compound & case & theory & remark & ⁶⁹Ga quadrupolar coupling constant C$_Q$ [MHz] & η$_Q$ \\
\hline
gallium nitride & substitutional calcium impurity at the gallium site complexed with a substitutional iron impurity at the gallium site, charge 0, spin 2, about Cs symmetry, nucleus: Ga with 4 N at 1.92 to 1.96 Å, 3.25 Å from the atom with the most spin, mean of 2 alike & DFT-HSE06 & the sign means little, as η is near 1 & 15.0 & 0.91 \\